DFT results

We ran r²SCAN+SOC on Sc₈Al₇Au (Fd3̄m) (dopants far apart) and found that its DOS within ~0.4 eV of EF is 0.588 states/eV per atom.

When ZrBe₅ (R32) is calculated with PW91, the DOS within ~0.4 eV of EF is 0.316 states/eV per atom.

When a (101̄0) slab of tungsten mononitride (P6₃/mmc) (4.9 Å thick film) is calculated with PBEsol, the DOS within ~0.4 eV of EF is 0.453 states/eV per atom.

We ran r²SCAN on Zr₂AlN MAX phase and found that its DOS within ~0.4 eV of EF is 0.363 states/eV per atom.